Calculated properties

When an In atom (with a share of the trapped electrons; neighbours O at 2.22, 2.23 and 2.45 Å; nearest metal Ga at 2.95 Å; 2.9 Å from the defect) at interstitial H (charge -1; as a hydroxyl; nearest metals Ga at 2.3 Å, In at 2.5 Å, Ga at 2.6 Å, In at 2.8 Å and Ga at 2.9 Å) in amorphous In-Ga-Zn oxide (In:Ga:Zn = 1:2:1) is calculated with HSE06 ΔSCF on r2SCAN geometries (remark: not checked against measurements; a learned potential made the glass; it may ionize in a larger cell; metals trap two of the electrons, and in HSE06 such forms are almost never as stable as charge +1; includes a lasting rearrangement of the glass; without the cell's charged background, about 0.2 eV higher per unit of positive charge), the In 3d core-level shift (CLS) from the mean In binding energy in the pristine film is -1.04 eV.
We ran PBEsol on interstitial B at the (211) twin boundary in θ-CuAl2 (one solute atom per 0.74 nm²) (remark: not checked against measurements) and found that its most negative segregation energy from an interstitial site in bulk CuAl2 (negative if segregation is favoured) is -0.64 eV.